DFT results

bare Mo(110), (tert-butylimido)tris(dimethylamido)tantalum adsorbed on a full inhibitor layer of butanethiol (bound by BuSH → C4H9S* + ½ H2; 5.9 per nm²), 1.54 nm² cell; r²SCAN+rVV10; shortest distance from the molecule's H to an inhibitor's H: 2.16 Å; height of the precursor's Ta above the undisturbed layer's top heavy atom: 4.3 Å; net Bader charge of the adsorbed molecule: 0.01 e
bare Ta(110), MoF6 adsorbed, 1.23 nm² cell; r²SCAN+rVV10 (remark: the adsorbed molecule has a nearly broken bond); molecular adsorption energy (negative if bound): -4.28 eV
bare W(110), tetrakis(dimethylamido)hafnium adsorbed on a full inhibitor layer of benzoic acid (bound by PhCOOH → C7H5O2* + ½ H2; 2.0 per nm²), 1.48 nm² cell; transition-state theory on r²SCAN+rVV10 (remark: not checked against measurements; with estimated vibrations); Arrhenius activation energy of molecular desorption (250 °C): 0.79 eV; log10 of the prefactor of molecular desorption in s⁻¹ (250 °C): 19.1; log10 of the rate constant of molecular desorption in s⁻¹ (150 °C): 9.6; log10 of the rate constant of molecular desorption in s⁻¹ (250 °C): 11.5; log10 of the rate constant of molecular desorption in s⁻¹ (350 °C): 12.7
hydroxylated hexagonal La₂O₃(0001) (10.0 OH/nm²), reaction [C4H9S]* + Ru(EtCp)2 → EtCp* + [C4H9S]Ru(EtCp) (Ru(EtCp)2 = bis(ethylcyclopentadienyl)ruthenium) at a full inhibitor layer of butanethiol (bound by BuSH + OH* → C4H9S* + H2O; 5.8 per nm²), 1.20 nm² supercell, gas pressure 10 Pa; transition-state theory on rev-vdW-DF2//r²SCAN+rVV10 (remark: not checked against measurements; crowded by its periodic images; from a constrained structure, not a true saddle; the slab has a lower form; the surface has many forms, and lower ones may exist; with estimated vibrations); Arrhenius activation energy of the reaction from the adsorbed state (250 °C): 10.80 eV; log10 of the rate constant of the reaction from the adsorbed state in s⁻¹ (250 °C): -91.3
bare (111) face of copper, reaction [C12H28NSi]* + HfCp(NMe2)3 → NMe2* + [C12H28NSi]Hf(C5H5)(NMe2)2* (HfCp(NMe2)3 = (cyclopentadienyl)tris(dimethylamido)hafnium) at a full inhibitor layer of (dimethylamino)dimethyl(octyl)silane (bound by SiMe2(nOct)(NMe2) → SiC12H28N* + ½ H2; 1.3 per nm²), slab cell with a surface area of 1.48 nm²; r²SCAN+rVV10 (remark: not checked against measurements); transition-state energy (relative to the separated reactants): 1.77 eV; activation barrier (from the adsorbed state): 2.54 eV; reaction energy (from the separated reactants to the adsorbed products): 0.65 eV
clean (100) surface of TiN, reaction Co(CO)3(NO) → O* + C3CoNO3* at a full inhibitor layer of aniline (bound by aniline → C6H6N* + ½ H2; 4.5 per nm²), less one molecule per cell,, slab cell with a surface area of 1.78 nm²; r²SCAN+rVV10; reacting N-N distance at the transition state: 2.63 Å; reacting N-O distance at the transition state: 1.85 Å; reacting O-Ti distance at the transition state: 3.64 Å
a-Si₂N₂O (NH₂: 1.7 nm⁻², OH: 3.4 nm⁻², NH: 3.4 nm⁻²), bis(ethylcyclopentadienyl)ruthenium adsorbed on a full inhibitor layer of (dimethylamino)trimethylsilane (bound by SiMe3(NMe2) + H* → SiC3H9* + C2H7N; 2.5 per nm²), slab cell with a surface area of 1.18 nm²; r²SCAN+rVV10 (remark: not checked against measurements; one patch of a glass that a learned potential made; the slab has a lower form); molecular adsorption energy (negative if bound): -0.68 eV
Si(100)-2×1:Cl, with a single Cl on every dimer atom, MoOCl4 adsorbed, 1.18 nm² supercell, gas pressure 10 Pa; transition-state theory on r²SCAN+rVV10 (remark: not checked against measurements); log10 of the equilibrium fractional coverage by the intact molecule, ignoring reactions (250 °C): -9.1
a-Al₂O₃ with 7.2 F/nm², reaction HfCl4 → HfCl3* + Cl* at a full inhibitor layer of aniline (bound by aniline → aniline*; 0.9 per nm²), slab cell with a surface area of 1.11 nm²; ωB97M-V//r²SCAN+rVV10 (remark: not checked against measurements; in the adsorbed product the ligand only bridges to the surface; one patch of a glass that a learned potential made; the slab has a lower form); reaction energy (from the separated reactants to the adsorbed products): -1.51 eV
wurtzite-type CoO(0001) surface with a bridging OH coverage of 5.7 nm⁻² (model of the native oxide of Co), reaction MoO2Cl2 → MoO2Cl* + Cl* at a full inhibitor layer of acetylacetone (enol) (bound by Hacac + OH* → C5H7O2* + H2O; 2.8 per nm²), less one molecule per cell,, slab cell with a surface area of 1.40 nm²; HSE06-D3(BJ)//r²SCAN+rVV10 (remark: not checked against measurements); reaction energy (from the separated reactants to the adsorbed products): -3.01 eV
bare Ru(0001), bis(cyclopentadienyl)cobalt adsorbed on a full inhibitor layer of bis(dimethylamino)dimethylsilane (bound by SiMe2(NMe2)2 → SiC6H17N2* + ½ H2; 1.9 per nm²), 1.57 nm² cell; r²SCAN+rVV10 (remark: not checked against measurements); molecular adsorption energy (negative if bound): -0.74 eV
OH-terminated amorphous HfO₂ (6.7 OH nm⁻²), diethylzinc adsorbed on a full inhibitor layer of (dimethylamino)trimethylsilane (bound by SiMe3(NMe2) + H* → SiC3H9* + C2H7N; 2.5 per nm²), less one molecule per cell,, 1.19 nm² supercell, gas pressure 10 Pa; transition-state theory on HSE06-D3(BJ)//r²SCAN+rVV10 (remark: not checked against measurements; one patch of a glass that a learned potential made; with estimated vibrations); log10 of the equilibrium fractional coverage by the intact molecule, ignoring reactions (250 °C): -2.9